Simulation summary

B4N3As (Pmm2, orthorhombic) by DFT-LDA -> ΔEf -0.39 eV per atom